magnesium zinc mercury arsenide Mg4ZnHgAs4 (P3m1) | TPSS | median energy of optical transitions: 2.900 eV